Computed values

(CH3)3CNH2 on Mo(110) with preadsorbed ethylbenzene (1.7 molecules/nm²), 1.75 nm² cell, PhEt: ethylbenzene by RPBE//rev-vdW-DF2 (remark: the same calculation in rev-vdW-DF2 missed its lab check on clean surfaces; the search may have missed a lower arrangement of the layer) -> E_ad (negative = bound) 0.07 eV
monoclinic ZrO2 [P21/c], Se on O's site, charge -1, spin 1/2, on the O site with 3 Zr at a mean 2.09 Å, about C1 symmetry, nucleus: Se with 4 Zr at 2.48 to 2.96 Å and 3 O at 2.68 to 2.79 Å, part of the defect, 2.49 Å from the atom with the most spin by r2SCAN on HSE06 geometries (remark: the isotropic part lacks core polarization; in a test radical the isotropic part was over 25% off the all-electron value) -> isotropic part of the ⁷⁷Se hyperfine interaction -15.3 MHz, anisotropic ⁷⁷Se hyperfine coupling constant b (A∥ = a + 2b) -1.23 MHz
amorphous HfO2 with 7.5 HCl nm⁻² adsorbed on the clean surface, 1.20 nm² surface cell by RPBE//r2SCAN+rVV10 (remark: a rebuilt layer, which a real surface needn't reach; one patch of a glass that a learned potential made) -> ΔE_vac vs. the unmodified surface (referenced to the potential deep in the slab) 1.27 eV
Si-Si bond oxidation in an aqueous medium with ClO⁻ as the oxidant (silicon represented by a SiH2(OH)-SiH3 cluster), 3 additional explicit water molecules, 1 M etchant, single-step oxidation by PBE0-D3(BJ)/SMD//B3LYP-D4 (remark: this method missed its lab check; only the oxidant's O transfer was searched, and its Cl transfer may be much faster) -> maximum Gibbs energy rise from the reactants or any minimum to a later transition state at 25 °C 41.3 kJ/mol, lg(k/s⁻¹) per bond from Eyring theory at 25 °C and c(etchant) = 1 mol/L 5.6
amorphous In-Zn-O with In:Zn = 2:1, O atom (neighbours In at 2.14 Å (which has 5 O), In at 2.19 Å (5 O), In at 2.31 Å (4 O), In at 2.54 Å (6 O); 2.1 Å from the defect) at an O vacancy (charge 0; the missing O was bonded to 3 In; nearest metals In at 1.9 Å, In at 2.0 Å, In at 2.5 Å, Zn at 3.0 Å and Zn at 3.1 Å), 1 eV line broadening, absolute energy scale set by the measured peak of ZnO by r2SCAN with a full core hole (remark: not checked against measurements; a learned potential made the glass) -> O K-edge absorption cross section at the 1st of 3 peaks 0.97 Mb, O K-edge XANES peak height (absolute cross section, 2nd of 3 peaks) 0.68 Mb, photoabsorption cross-section σ at the 3rd of 3 O K-edge peaks 0.41 Mb
gallium mononitride (GaN), Mg_i, net charge +2 e by HSE06 (partly with r2SCAN force constants) + T-matrix (remark: not checked against measurements; the defect's scattering is probably a little low; a charged defect's resonance can depend on the cell's size) -> lowest frequency of resonant phonon scattering, identified from phase shifts, sharp or broad 4.0 THz
gaseous As(NH2)(OtBu)2, name: aminobis(tert-butoxy)arsine by ωB97X-D3(BJ) -> zero-point vibrational energy (ZPVE) 7.622 eV
3C-carborundum, Au_Si, 3C polytype, charge +2, spin 1/2, about C3v symmetry, nucleus: C with 4 Si at 1.87 to 1.89 Å, 2.93 Å from the atom with the most spin, mean of 3 alike by r2SCAN on HSE06 geometries -> atomic spin population (Voronoi partitioning) 0.037 electrons
alpha-quartz silicon(IV) oxide [P3221, trigonal], (S_O–Na_i) defect complex, charge 0, spin 1/2, about C1 symmetry, nucleus: O with 2 Si at 1.61 Å, 3.63 Å from the atom with the most spin by DFT-HSE06 -> ¹⁷O hyperfine coupling (A_xx + A_yy + A_zz)/3 -7.94 MHz, uniaxial hyperfine constant b of the oxygen-17 nucleus (A∥ = a + 2b) -1.26 MHz, ¹⁷O quadrupole coupling constant -5.36 MHz, quadrupolar asymmetry parameter η_Q 0.25, atomic spin population (Voronoi partitioning) 0.024 electrons, s-projected spin magnetization within the atom's PAW sphere 0.001 electrons
additional F atom in a-W64B20N16, one simulation box, in the deepest energy well, surrounded by W at 2.10, 2.38 and 2.39 Å by DFT-r2SCAN (remark: a most stable site has a host atom moved to another place, and a lower one may have been missed; a learned potential made the glass) -> AIM charge of F -0.78 e, estimated partial volume per F atom 10.5 Å^3, maximum host-atom displacement d_max (found for nitrogen) 2.32 angstrom
LiTaO3 [R3c], cleavage through a sheet of interstitial H in the (01-12) plane, LiNbO3-type structure, 7.12 H per nm² or 2 per primitive cell of the plane, neutral cell, cut between atomic planes 1.03 Å apart, with Li outermost on one side and O on the other by DFT-r2SCAN (remark: not checked against measurements) -> critical cleavage stress σ_c for rigid separation 17.2 GPa, change in peak cohesive stress (σ_max − σ_max,pure)/σ_max,pure -29.2 %
titanium disilicide (TiSi2) [Cmcm, orthorhombic], C49 structure, axes a < c < b, uniaxial tension along [001], other stresses relaxed by DFT-r2SCAN (remark: not checked against measurements; approximate; only a few wavevectors were tested) -> ideal strength (true stress, limited by elastic instability) 24.7 GPa, critical engineering tensile strain ε_c for the first lattice instability 13.1 %
Zr-doped rocksalt ZnO with Zr on 4.17% of cation sites and charge-compensating cation vacancies on 4.17%, fully relaxed Zn44Zr2O48 supercell, one special quasi-random structure by DFT-PBEsol (remark: the same calculation in r2SCAN+rVV10 missed its lab check) -> total energy relative to the wurtzite structure 142.5 meV per formula unit
HfZrO4 [Pc], Al on Hf's site next to La on Hf's site, polar orthorhombic phase, Hf and Zr in alternate (001) planes, charge -2, atom: Al with 5 O at 1.83 to 2.15 Å, part of the defect by r2SCAN ΔSCF (remark: such values missed their lab check, which had only other elements) -> Al 2p core-level binding energy shift relative to substitutional Al on the Hf site in charge state -1 -0.23 eV, initial-state term of ΔE_B(Al 2p) (reference: Al on the Hf site, defect charge -1) -0.25 eV, core-hole screening contribution to the Al 2p binding-energy shift with respect to substitutional Al_Hf with charge -1 0.02 eV
amorphous Ga-Zn-O with Ga:Zn = 1:1, O atom (neighbours Ga at 1.81 Å (which has 4 O), Ga at 1.82 Å (4 O), Zn at 2.03 Å (5 O)), no defects, quench #5, broadening = 1 eV, energy calibrated to expt. ZnO peak by LAK with a full core hole on r2SCAN geometries (remark: not checked against measurements; a learned potential made the glass) -> oxygen K-shell absorption cross-section σ at the spectrum's only peak 1.08 Mb
beta-trisilicon tetranitride [P63/m, hexagonal], (Mg_Si–Si_N) defect complex, charge 0, spin 1/2, on the N site with 3 Si at a mean 1.73 Å, about Cs symmetry, nucleus: N with 3 Si at 1.72 to 1.76 Å, 1.76 Å from the atom with the most spin, mean of 2 alike by DFT-HSE06 -> isotropic ¹⁴N hfcc 17.6 MHz, ¹⁴N anisotropic hyperfine constant b (A∥ = a + 2b) 2.35 MHz, quadrupolar coupling constant C_Q for nitrogen-14 -2.15 MHz, quadrupolar asymmetry parameter η_Q 0.06, atomic spin population (Voronoi partitioning) 0.048 electrons, s-projected spin magnetization within the atom's PAW sphere 0.006 electrons